First-principles data

With r²SCAN, we obtain for trigonal BaFeSbO6 [P312] (in the ferromagnetic phase) a formation energy of -1.92 eV per atom.
Calculations on tetragonal Ti2RuNiBi2 [I-42d] (with the lattice vectors of Ti2RuNiSb2) with HSE06 yield a calculated direct gap Eg,dir of 0.873 eV.
Calculations on triclinic ScBiTe3 [P-1] with r²SCAN yield a reciprocal of the direction-averaged inverse hole effective mass of 0.388 mₑ.
Calculations on rhombohedral Sn3PtS7Te [R3m] with PBEsol yield a V/N of 23.9 Å³ per atom.